Compound, Space group, Case, Functional, Remark, Result
rhombohedral perovskite lanthanum aluminate, -, point defect In_La, r2SCAN with HSE06 band edges, r2SCAN misplaces the host's 4f levels; the host's gap may be too narrow, transition level above valence band (0/-2) 3.58 eV; transition level below conduction band (0/-2) 1.74 eV
cubic ordered Mg0.75Cd0.25Te, P-43m, "point defect Ge_Cd, chemically ordered alloy", r2SCAN+rVV10 with HSE06 band edges, "spin-orbit coupling matters here, and is left out; the host's gap may be too narrow", transition level above valence band (+2/+1) 0.59 eV; transition level below conduction band (+2/+1) 2.16 eV; transition level above valence band (+1/0) 1.08 eV; transition level below conduction band (+1/0) 1.68 eV
MgZnO2, Pmc21, "Ru on Zn's site, an ordered alloy", DD-RSH-CAM, less sure for a partly filled d or f shell; the host's gap may be too wide, transition level above valence band (+3/+2) 1.38 eV; transition level below conduction band (+3/+2) 4.35 eV; transition level above valence band (+2/+1) 2.77 eV; transition level below conduction band (+2/+1) 2.96 eV; transition level above valence band (+1/0) 3.54 eV; transition level below conduction band (+1/0) 2.19 eV
silicon-I, -, "nearest-neighbor Au_Si–Bi_Si pair, lowest-energy structure taken separately for each charge", DD-r2SCAN, the spin is unsure, transition level above valence band (+1/0) 0.26 eV; pressure coefficient of the transition level's height above the valence band (+1/0) -3 meV/GPa; pressure coefficient of the transition level's depth below the conduction band (+1/0) -14 meV/GPa
luzonite Ga0.75Al0.25As, P-43m, "point defect Cu_Ga, chemically ordered alloy", DD-RSH-CAM, may be too deep; less sure for a partly filled d or f shell; this method missed its lab check, transition level above valence band (0/-1) 0.04 eV; transition level below conduction band (0/-1) 1.85 eV; transition level above valence band (-1/-2) 1.13 eV; transition level below conduction band (-1/-2) 0.76 eV
tetragonal ordered Ga0.5Al0.5Sb, P-4m2, "point defect I_Sb, chemically ordered alloy", HSE06, "spin-orbit coupling matters here, and is left out", transition level above valence band (+2/0) 0.90 eV; transition level below conduction band (+2/0) 0.19 eV
ordered Hf0.5Zr0.5O2, Pc, "nearest-neighbor Ga_Hf–H_i pair, chemically ordered alloy, most stable configuration at every charge state", DD-r2SCAN, not checked against measurements, transition level above valence band (0/-2) 4.70 eV; pressure coefficient of the transition level's height above the valence band (0/-2) 7 meV/GPa; pressure coefficient of the transition level's depth below the conduction band (0/-2) 6 meV/GPa
rhombohedral ordered PbZr0.5Ti0.5O3, R3m, point defect Bi_Ti, HSE06, "spin-orbit coupling matters here, and is left out; the host's gap is unsure; this method missed its lab check", transition level above valence band (+1/-1) 1.77 eV; transition level below conduction band (+1/-1) 2.15 eV
Cu2O, Pn-3m, "vacancy of Cu, net spin 1 μB at charge 0 and 0 μB at charge -1, in a metastable form at charge 0", HSE06, -, transition level above valence band (0/-1) 0.34 eV; transition level below conduction band (0/-1) 1.69 eV
wurtzite aluminum nitride, P63mc, "point defect Al_N, total magnetization (μB): 3 for q = +1, 2 for q = 0", HISS, this method missed its lab check, transition level above valence band (+1/0) 4.06 eV; transition level below conduction band (+1/0) 2.56 eV
monoclinic Al3YN4, Cm, "point defect Re_Y, chemically ordered alloy", DD-RSH-CAM, "spin-orbit coupling matters here, and is left out; less sure for a partly filled d or f shell", transition level above valence band (+3/+2) 1.36 eV; transition level below conduction band (+3/+2) 2.90 eV; transition level above valence band (+2/+1) 2.36 eV; transition level below conduction band (+2/+1) 1.90 eV; transition level above valence band (+1/0) 3.24 eV; transition level below conduction band (+1/0) 1.02 eV
B-Ta2O5, C2/c, Hf on Ta's site, DD-RSH-CAM, "spin-orbit coupling matters here, and is left out; less sure for a partly filled d or f shell; a charge may not be stable; this method missed its lab check", transition level above valence band (+1/0) 1.46 eV; transition level below conduction band (+1/0) 4.19 eV